First-principles data

TmZn (Pm-3m) / MS2 / lattice constant a: 3.461 Å; vs measured: a = 3.515 Å (CsCl type, X-ray powder diffraction)